HSEsol predicts that the (010) surface of orthorhombic IrB in Pnma (thickness t = 5.7 Å) (remark: doubtful: it includes the strain energy of another functional's geometry) has a surface energy of 2.60 J/m².